Computed values

Crystal & Symmetry & Case & Functional & Remark & Result & experimental value \\
\hline
Ti$_5$Nb & Pmmm & biaxially strained by +1.2% in the (010) plane & PBE & - & density of states N(E) averaged over approximately E$_F$ ± 0.2 eV 1.798 states/eV per atom; half-trace of the in-plane stress tensor (compression negative) 0.745 GPa & - \\
TaSi$_2$ & P6/mmm & - & PBE & doubtful & density of states N(E) averaged over approximately E$_F$ ± 0.2 eV 0.394 states/eV per atom; Fermi velocity averaged over the Fermi surface 9.091 10⁵ m/s & - \\
LiMgBi & P4/nmm & - & PBE+D3(BJ) & - & density of states N(E) averaged over approximately E$_F$ ± 0.2 eV 0.204 states/eV per atom & - \\
AlCoO$_3$ & Pm$\bar{3}$m & - & PBEsol & - & density of states N(E) averaged over approximately E$_F$ ± 0.2 eV 0.734 states/eV per atom; spin polarisation in the vicinity of the Fermi level -62.09 %; largest local magnetic moment (spin contribution) 0.681 μB & - \\
HgIn & R$\bar{3}$m & (0001) plane strained biaxially by -2.25%, remaining dimensions unchanged & PBE+D4 & - & density of states N(E) averaged over approximately E$_F$ ± 0.2 eV 0.424 states/eV per atom; Fermi velocity averaged over the Fermi surface 12.40 10⁵ m/s & - \\
SbAlP$_2$ & R3m & - & LDA & - & density of states N(E) averaged over approximately E$_F$ ± 0.2 eV 0.148 states/eV per atom; Fermi velocity averaged over the Fermi surface 4.731 10⁵ m/s; elastic tensor component C$_{11}$ 91.31 GPa; elastic tensor component C$_{12}$ 40.83 GPa; elastic tensor component C$_{13}$ 15.59 GPa; elastic tensor component C$_{33}$ 50.11 GPa & - \\
LiScFe$_2$O$_4$ & P4/mmm & - & PBE & - & density of states N(E) averaged over approximately E$_F$ ± 0.2 eV 0.454 states/eV per atom; spin polarisation in the vicinity of the Fermi level -58.78 %; largest local magnetic moment (spin contribution) 2.617 μB & - \\
NiAl$_4$ & R$\bar{3}$m & - & BLYP & - & density of states N(E) averaged over approximately E$_F$ ± 0.2 eV 0.401 states/eV per atom & - \\
HfTa$_2$TiSi$_4$ & Pmmm & pressurized to 20 GPa & PBEsol & - & density of states N(E) averaged over approximately E$_F$ ± 0.2 eV 0.454 states/eV per atom & - \\
GaAl$_3$S$_4$ & I$\bar{4}$2m & pressurized to 7.5 GPa & rev-vdW-DF2 & - & density of states N(E) averaged over approximately E$_F$ ± 0.2 eV 0.083 states/eV per atom & - \\
SrNi$_2$Ge$_2$ & I4/mmm & - & PBEsol & - & density of states N(E) averaged over approximately E$_F$ ± 0.2 eV 0.647 states/eV per atom & - \\
Ti$_3$Co$_2$NiSi$_3$ & Amm2 & - & PBE & - & density of states N(E) averaged over approximately E$_F$ ± 0.2 eV 0.781 states/eV per atom & - \\
Mn & Fm$\bar{3}$m & - & PBEsol & - & density of states N(E) averaged over approximately E$_F$ ± 0.2 eV 1.436 states/eV per atom; Fermi velocity averaged over the Fermi surface 4.150 10⁵ m/s; Hill-averaged shear modulus G$_H$ 145.8 GPa; Young's modulus (Voigt–Reuss–Hill average) 378.4 GPa; elastic tensor component C$_{11}$ 437.1 GPa; elastic tensor component C$_{12}$ 249.4 GPa & Mn (I-43m): Young's modulus 197.7 GPa (polycrystal, 298 K); Mn (α, cubic, I-43m): shear modulus 78 GPa \\
h-ZrRuP & - & - & r2SCAN & - & density of states N(E) averaged over approximately E$_F$ ± 0.2 eV 0.596 states/eV per atom & - \\
B2 RuSi & - & - & PW91 & - & density of states N(E) averaged over approximately E$_F$ ± 0.2 eV 0.132 states/eV per atom & - \\
TiS$_2$ & P$\bar{3}$m1 & (0001) plane strained biaxially by +3%, remaining dimensions unchanged & PBEsol & doubtful & density of states N(E) averaged over approximately E$_F$ ± 0.2 eV 0.153 states/eV per atom & - \\
PtAu & R-3m & +1.6% biaxial strain in the (0001) plane & optB88-vdW & - & density of states N(E) averaged over approximately E$_F$ ± 0.2 eV 0.644 states/eV per atom; Fermi velocity averaged over the Fermi surface 5.825 10⁵ m/s & - \\
NaHg4As3 & P4/mmm & - & PBEsol & doubtful: it relaxed to a cell whose proportions differ from the given one's by over 8% & density of states N(E) averaged over approximately E$_F$ ± 0.2 eV 0.247 states/eV per atom & - \\
ZrSi$_4$C$_3$Ge$_2$ & P3m1 & - & PBE & doubtful & density of states N(E) averaged over approximately E$_F$ ± 0.2 eV 0.283 states/eV per atom & - \\
Cu3Au-type VPt$_3$ & - & - & SCAN & - & density of states N(E) averaged over approximately E$_F$ ± 0.2 eV 0.812 states/eV per atom; Fermi velocity averaged over the Fermi surface 3.496 10⁵ m/s; spin polarisation in the vicinity of the Fermi level 49.15 %; largest local magnetic moment (spin contribution) 1.653 μB & VPt3 (phase not stated): ordered moment 1 μB (for V, 1.7 K, atomically ordered) \\
V2MoRu3Si3 & Amm2 & - & PBE & - & density of states N(E) averaged over approximately E$_F$ ± 0.2 eV 1.003 states/eV per atom & - \\
TaSSe & P6$_3$mc & - & LDA+SOC & - & density of states N(E) averaged over approximately E$_F$ ± 0.2 eV 0.756 states/eV per atom & - \\
VSnS$_4$ & - & isolated sheet, in-plane ε$_{xx}$ = ε$_{yy}$ = +2% & WC & - & density of states N(E) averaged over approximately E$_F$ ± 0.2 eV 0.412 states/eV per atom; spin polarisation in the vicinity of the Fermi level 59.76 %; largest local magnetic moment (spin contribution) 0.683 μB & - \\
Fe$_3$GeS$_4$O & P$\bar{6}$m2 & - & PBEsol & - & density of states N(E) averaged over approximately E$_F$ ± 0.2 eV 1.107 states/eV per atom; spin polarisation in the vicinity of the Fermi level -48.18 %; largest local magnetic moment (spin contribution) 3.140 μB & - \\
Cu3Au-type AuAg$_3$ & - & - & PBE & doubtful & density of states N(E) averaged over approximately E$_F$ ± 0.2 eV 0.275 states/eV per atom & - \\
Ta$_2$GaC MAX phase & P6$_3$/mmc & under uniaxial strain of +1% in the [0001] direction & AM05 & - & density of states N(E) averaged over approximately E$_F$ ± 0.2 eV 0.372 states/eV per atom; E$_{strain}$ 0.972 meV per atom; σ$_{uniaxial}$ (tensile > 0) 2.256 GPa & - \\
SrFePbBi & I4/mmm & - & PBEsol & - & density of states N(E) averaged over approximately E$_F$ ± 0.2 eV 1.067 states/eV per atom; largest local magnetic moment (spin contribution) 2.238 μB & - \\
Ti5VC4 & P-3m1 & - & PBEsol & - & density of states N(E) averaged over approximately E$_F$ ± 0.2 eV 0.424 states/eV per atom & - \\
InBiS$_2$ & P3m1 & lattice parameters set to AuBiS$_2$ values & PBE & - & density of states N(E) averaged over approximately E$_F$ ± 0.2 eV 0.378 states/eV per atom; Fermi velocity averaged over the Fermi surface 3.634 10⁵ m/s & - \\
Fe$_2$CoPd & P4/mmm & under uniaxial strain of -3.6% in the [001] direction & SCAN & - & density of states N(E) averaged over approximately E$_F$ ± 0.2 eV 0.456 states/eV per atom; Fermi velocity averaged over the Fermi surface 4.575 10⁵ m/s; spin polarisation in the vicinity of the Fermi level -48.11 %; largest local magnetic moment (spin contribution) 3.070 μB & - \\
Fe$_2$YSi$_2$ & I4/mmm & lattice parameters set to Fe$_2$ZrSi$_2$ values & PBEsol & - & density of states N(E) averaged over approximately E$_F$ ± 0.2 eV 0.886 states/eV per atom; ħω_p (directional average) 4.288 eV; in-plane Drude plasma frequency 3.724 eV; intraband plasma energy for polarisation parallel to the c axis 5.237 eV; (ρλ)_avg over directions 9.609 10⁻¹⁶ Ω m²; ρλ figure of merit for basal-plane transport 11.53 10⁻¹⁶ Ω m² & - \\
Nb$_2$MoN$_3$ & Immm & - & LDA & - & density of states N(E) averaged over approximately E$_F$ ± 0.2 eV 0.536 states/eV per atom & - \\